Calculations on B3Sb2P in Cmc21 with RPA@r2SCAN yield a formation energy referenced to the P63mc phases of BP and BSb of 42.97 meV atom⁻¹.